DFT results

Compound; Case; Method; Remark; Thermochemical threshold at 0 K [eV]
e + HfCl(NH2) → NH2 + HfCl+ + 2e (dissociative ionization, gas phase); -; CCSD(T)//ωB97X-D3(BJ); "not checked against measurements; the spin-orbit correction may lower a closed shell slightly too much"; 11.65
gas-phase DEA reaction MoF3(NH2) + e⁻ → MoF2(NH2) + F⁻; -; ωB97M-V//ωB97X-D3(BJ); not checked against measurements; 1.24
the gas-phase ion-pair formation e⁻ + HfCl3(dmp) → HfCl3⁻ + dmp⁺ (rearranged) + e⁻; dmp: 3-dimethylaminopropyl; ωB97M-V//ωB97X-D3(BJ); not checked against measurements; 7.81
gas-phase DEA reaction e⁻ + AlH → Al + H⁻; -; B2GP-PLYP-D3(BJ)//ωB97X-D3(BJ); not checked against measurements; 2.45
gas-phase ion-pair formation e⁻ + BMe3(PH3) → BMe2(PH3)⁺ + CH3⁻ + e⁻; -; CCSD(T)//ωB97X-D3(BJ); not checked against measurements; 9.06
the gas-phase dissociative ionization e⁻ + BCl2(NCO) → BCl2⁺ + NCO + 2 e⁻; -; ωB97M-V//ωB97X-D3(BJ); not checked against measurements; 12.95
appearance of Cl⁺ from gaseous BCl2Br under electron impact (co-products: BClBr + 2 e⁻); -; ωB97M-V//ωB97X-D3(BJ); not checked against measurements; 18.13
gas-phase DEA reaction e⁻ + GaCl → Ga + Cl⁻; -; r2SCAN-D4//ωB97X-D3(BJ); not checked against measurements; 1.23
gas-phase DEA reaction TeOCl2 + e⁻ → TeOCl + Cl⁻; -; ωB97M-V//ωB97X-D3(BJ); not checked against measurements; -1.00
electron-impact ion-pair formation from gas-phase TiBr2 giving TiBr⁺ and Br⁻; -; PBE0-D3(BJ)//ωB97X-D3(BJ); not checked against measurements; 8.08
gas-phase dissociative electron attachment e⁻ + WPhF5 → WF5⁻ + Ph; -; r2SCAN-D4//ωB97X-D3(BJ); not checked against measurements; 0.51
the gas-phase dissociative ionization e⁻ + i-C3F7OCH3 → i-C3F7⁺ + OCH3 + 2 e⁻; parent molecule: heptafluoroisopropyl methyl ether; PBE0-D3(BJ)//ωB97X-D3(BJ); -; 13.67